DFT results

LaTaSi₃, (11-20)-oriented slab, thickness t ≈ 9 Å (ordered-cell indices), Ge substitution at the outermost Si sites by rev-vdW-DF2 -> theoretical bandgap energy 0.0 eV
CaCo₄Sn₆, (001)-oriented slab, thickness ≈ 9 Å, indices referred to the ordered cell by HSE12s (remark: doubtful: this k-mesh is coarse for a metal) -> workfunction 4.5 eV
monoclinic W₂Co₃Pt₄ [C2/m] by HSE (remark: doubtful: the cell isn't fully relaxed) -> average DOS within approximately ±0.4 eV of the Fermi level 0.399 states/eV per atom, spin polarization P close to the Fermi level 9.90 %, highest spin magnetic moment among all atomic sites 2.244 μ_B
orthorhombic Ba₂CdSb₂ [Cmc2₁], neutral Ba monovacancy (7-fold site), 30-atom supercell, referenced to the pure elements by HSE (remark: doubtful: it includes the strain energy of another functional's geometry) -> formation energy E_f 4.6 eV
orthorhombic Ag₂CdSiS₄ [Pmn2₁], Sn dopant on a Si site, substituted fraction x = 1/4 by HSE -> substitution energy E_sub 1.1 eV
cubic Ba₂CoPtO₆ [Fm-3m], Cd dopant on a Co site, substituted fraction x = 1/4 by r²SCAN (remark: not the ground state; doubtful: the run may have ended in a false, metastable or unconverged electronic or spin state) -> substitution energy E_sub 1.0 eV
orthorhombic LaAl₂Sn₂ [Fmmm] by GGA-PBEsol -> mass density 5.854 g/cm^3, mean NN distance 2.919 Å, average nearest-neighbor distance around Sn (CN = 5) 2.868 Å
cubic Y₄PoTe₃ [Pm-3m] by r²SCAN -> ΔEf -1.4 eV atom⁻¹
rhombohedral PtNi₃GeSi₃ [R3], neutral Si monovacancy, periodic cell with 32 atoms by r²SCAN -> average DOS within approximately ±0.4 eV of the Fermi level 0.348 states/eV per atom
B4P2AsSb [R3m], (11-20) surface, 8.4 Å film by HISS -> theoretical bandgap energy 1.2 eV
rhombohedral Pb₄SnSeTe₄(11-20) surface [R-3m], 4.5 Å thick film by r²SCAN -> surface energy σ 0.2 J/m²
tetragonal TiAu₂Ga [P4/mmm], neutral Au monovacancy, 32-atom supercell, referenced to the pure elements by PET-OMat-S (machine-learned potential) -> formation energy E_f 1.1 eV
Sc3AuIn2 [P4/mmm], (110) surface, 9.4 Å film by r²SCAN (remark: doubtful) -> average DOS within approximately ±0.2 eV of the Fermi level 0.831 states/eV per atom
trigonal Nb₃TeCl₇ [P-3m1], 2D sheet, 1L by r²SCAN+D3(BJ) (remark: doubtful) -> ionization energy 5.7 eV
triclinic RaGa₂SiSe₆ [P1], neutral Se monovacancy (site 2 of 6), 30-atom supercell, referenced to the pure elements by PET-MAD-S 1.6 (machine-learned potential) -> formation energy E_f 2.5 eV
cubic Hf₃VC₄ [Pm-3m], Zr dopant on a Hf site, substituted fraction x = 1/12 by HSE -> average DOS within approximately ±0.4 eV of the Fermi level 0.244 states/eV per atom
tetragonal PtNi₂Cu₃Al₆ [P4mm], Co dopant on a Ni site (site 1 of 2), substituted fraction x = 1/8 by GGA-PBEsol -> average DOS within approximately ±0.4 eV of the Fermi level 0.279 states/eV per atom
rhombohedral Ba₂LaTaO₆ [R-3], F dopant on an O site, substituted fraction x = 1/18 by r²SCAN -> theoretical maximum bandgap in the neighbourhood of the Fermi energy 4.253 eV, theoretical E_gap (HOMO-LUMO) 0.000 eV
hexagonal TiPo [P6₃/mmc] by MS1 -> average DOS within approximately ±0.2 eV of the Fermi level 0.697 states/eV per atom, mean Fermi speed 2.078 10⁵ m/s
gahnite (ZnAl₂O₄), S dopant on an O site, substituted fraction x = 1/16 by r²SCAN+D4 -> substitution energy E_sub 4.9 eV
tetragonal Mg₆ZrS₈ [I4/mmm], Sb dopant on a S site (6-fold site), substituted fraction x = 1/16 by HLE16 (remark: doubtful) -> total spin magnetic moment of the cell 0.998 μ_B
cubic Gd₃Cu₃Sb₄ [I-43d], neutral Cu monovacancy, periodic cell with 40 atoms by r²SCAN50 -> highest spin magnetic moment among all atomic sites 7.121 μ_B
hexagonal-diamond Ge [P6₃/mmc], Be on a lattice site, Be doping level: 25% by mBJ -> reflectivity at 589 nm 36.29 %, n at 589 nm 1.103, k (589 nm) 1.582, n at 193 nm 1.115, k (193 nm) 2.396
monoclinic La₃Co₂Ga₃ [C2/m] by GGA-PBEsol -> incompressibility 71 GPa